Ge5SiP6, isolated sheet, under an in-plane biaxial strain of +4.8% by GGA-PBE → harmonic mean of the directional hole effective masses 1.163 m₀
Li2TaNbO6 (R3, rhombohedral), at 6 GPa by GGA-PBE → harmonic mean of the directional hole effective masses 1.991 m₀
AgAsF4 (Cmmm, orthorhombic) by GGA-PBEsol (remark: doubtful) → harmonic mean of the directional hole effective masses 0.991 m₀
KBiHf2O6 (Pmm2, orthorhombic), -3% uniaxial deformation along [010] by r²SCAN (remark: doubtful) → harmonic mean of the directional hole effective masses 1.715 m₀, strain-induced change in total energy 9.675 meV per atom
Sr2AlNbO6 (P4/mmm, tetragonal) by GGA-PBE (remark: doubtful) → harmonic mean of the directional hole effective masses 1.247 m₀
cubic SrSnO3 (Pm-3m, cubic), +1% uniaxial deformation along [111] by TPSS → harmonic mean of the directional hole effective masses 1.000 m₀, strain-induced change in total energy 0.853 meV per atom, uniaxial stress (tension positive) 2.110 GPa
InGaAlN3 (Cm, monoclinic), under biaxial strain of +1.5% in the (001) plane by GGA-PBEsol → harmonic mean of the directional hole effective masses 0.419 m₀, strain-induced change in total energy 4.782 meV per atom, mean biaxial stress (tension positive) 4.192 GPa
SnGePbSiO8 (Imm2, orthorhombic) by RPBE → harmonic mean of the directional hole effective masses 1.496 m₀
BaSrF2Cl2 (Imma, orthorhombic), +0.5% uniaxial deformation along [010] by GGA-PBE → harmonic mean of the directional hole effective masses 1.505 m₀, strain-induced change in total energy 0.051 meV per atom, uniaxial stress (tension positive) 0.242 GPa
SnSSe (Cm, monoclinic), under biaxial strain of -1.6% in the (001) plane by PBE+D3(BJ) (remark: doubtful) → harmonic mean of the directional hole effective masses 0.631 m₀
Ga2BP3 (Imm2, orthorhombic), at 5 GPa by GLLB-SC → harmonic mean of the directional hole effective masses 0.265 m₀
In7P6As (R3m, rhombohedral), under biaxial strain of +1.6% in the (0001) plane by GGA-PBEsol (remark: doubtful: the gap is so narrow that the bands may be inverted) → harmonic mean of the directional hole effective masses 0.071 m₀
Nb2O5 (Pmmn), +1.5% biaxial strain in the (010) plane by LDA → harmonic mean of the directional hole effective masses 2.114 m₀, strain-induced change in total energy 4.913 meV per atom, mean biaxial stress (tension positive) 4.005 GPa
GeSi2N4 (P21/m) by GFN1-xTB (tight binding) → harmonic mean of the directional hole effective masses 2.095 m₀
ScGa2AlN4 (Pm), +2% uniaxial strain along [010] by GGA-PBE (remark: doubtful) → harmonic mean of the directional hole effective masses 3.008 m₀
NaLiAs2Se4 (Cm) by mBJ → harmonic mean of the directional hole effective masses 0.747 m₀
AlTiNbO6 (P4_2nm, tetragonal) by GGA-PBEsol → harmonic mean of the directional hole effective masses 1.929 m₀
polar orthorhombic ZrO2, (100) plane strained biaxially by +3%, remaining dimensions unchanged by GGA-PBEsol → harmonic mean of the directional hole effective masses 1.775 m₀, strain-induced change in total energy 30.98 meV per atom, mean biaxial stress (tension positive) 14.12 GPa
YScAl2N4 (Cm, monoclinic) by rSCAN → harmonic mean of the directional hole effective masses 0.534 m₀
hexagonal CdS by TPSS → harmonic mean of the directional hole effective masses 0.393 m₀; vs experiment: hole mass = 0.8 m_e (density-of-states)
Ba2LaVO6 (C2/m, monoclinic) by GGA-PBEsol (remark: doubtful) → harmonic mean of the directional hole effective masses 1.586 m₀
Cs4TiSnCl12 (P4/mmm), at 1 GPa by LDA (remark: doubtful) → harmonic mean of the directional hole effective masses 1.336 m₀
Sc4GaN5 (C2/m) by GGA-PBE → harmonic mean of the directional hole effective masses 0.431 m₀
LiPTeO6 (Imma, orthorhombic) by r2SCAN+D3(BJ)-ATM (remark: doubtful) → harmonic mean of the directional hole effective masses 2.090 m₀
YScInN3 (Cmmm, orthorhombic) by RPBE (remark: doubtful) → harmonic mean of the directional hole effective masses 0.252 m₀
LaAlY2O6 (P3m1, trigonal) by GGA-PBE (remark: doubtful) → harmonic mean of the directional hole effective masses 8.001 m₀
ordered Ge0.75Si0.25O2 (Immm, orthorhombic), -2.4% uniaxial deformation along [100] by LDA → harmonic mean of the directional hole effective masses 1.335 m₀, strain-induced change in total energy 8.119 meV per atom, uniaxial stress (tension positive) -12.64 GPa
Sn2ZrTiO6 (P4mm) by LDA → harmonic mean of the directional hole effective masses 0.454 m₀
half-Heusler ThNiSn by r²SCAN → harmonic mean of the directional hole effective masses 0.358 m₀
TlScSSe (R3m) by GGA-PBE → harmonic mean of the directional hole effective masses 0.263 m₀
ordered WS1.5Se0.5 (P3m1, trigonal), +2% uniaxial deformation along [11-20] by GLLB-SC → harmonic mean of the directional hole effective masses 0.669 m₀
BaInBO3F2 (P-62c, hexagonal) by PBE+D3(BJ) (remark: doubtful) → harmonic mean of the directional hole effective masses 2.794 m₀